Calculated properties

formula, symmetry, functional, reflectance (450 nm) [%], reflectance (550 nm) [%], reflectance (633 nm) [%], reflectance (650 nm) [%]
monoclinic intermetallic Ca2Mg3Pt2, C2/m, DFT-r2SCAN, 47, 69, 73, 73